DFT results

| compound | system | theory | closest approach of the molecule's C to any surface W atom [Å] | closest approach of the molecule's Hf to any surface W atom [Å] | precursor Hf height relative to the top of the undisturbed layer (highest heavy atom) [Å] | net Bader charge on the adsorbed molecule [e] |
|---|---|---|---|---|---|---|
| clean (110) surface of tungsten | dimethylbis(methylcyclopentadienyl)hafnium adsorbed on a full inhibitor layer of aniline (bound by aniline → C6H6N* + ½ H2; 2.0 per nm²), less one molecule per cell,, 1.48 nm² supercell | r2SCAN+rVV10 | 2.23 | 2.82 | 0.2 | -1.34 |